DFT results

At the PBEsol + Boltzmann transport with a constant mean free path level, Ta4Pd3Te16 [C2/m] (r2SCAN structure, axes b < c < a) (remark: the same calculation in r2SCAN missed its lab check; without dispersion, so weakly bound layers or chains may lie too far apart; the mean Hall coefficient's sign depends on the scattering that is assumed; may not be converged; so anisotropic that a polycrystal's value can lie far from the mean) shows a low-field ordinary Hall constant at 295 K, averaged over field directions (positive if hole-like) of 7.60 ×10⁻¹⁰ m³/C.